Calculated properties

Crystal, Space group, Case, Method, Result, measured
Sr6SeTe5, C2/m, "Se_Te^0 center (site 3 of 3), calculated in a cell of 36 atoms", DFT (r2SCAN), calculated maximum bandgap in the neighbourhood of the Fermi energy 2.238 eV; calculated energy of the lowest unoccupied state relative to the highest occupied state 2.238 eV, -
V3SrO7, Pmmn, "Au_V center (10-fold site), 16.7% Au substitution", hybrid DFT (HSE06), calculated maximum bandgap in the neighbourhood of the Fermi energy 2.442 eV; calculated energy of the lowest unoccupied state relative to the highest occupied state 2.442 eV; cell spin magnetic moment 4 μ_B; maximum site-projected spin moment 0.773 μ_B, -
Bi2Se3, R-3c, "Ti_Bi center, 1 in every 12 substituted", DFT (PBEsol), calculated maximum bandgap in the neighbourhood of the Fermi energy 0.469 eV; calculated energy of the lowest unoccupied state relative to the highest occupied state 0.000 eV, "undoped Bi2Se3 (tetradymite, R-3m): band gap = 0.27 eV (298 K)"
K3B6O10Br, R3m, -, HSEsol, calculated maximum bandgap in the neighbourhood of the Fermi energy 6.499 eV; calculated energy of the lowest unoccupied state relative to the highest occupied state 6.499 eV, -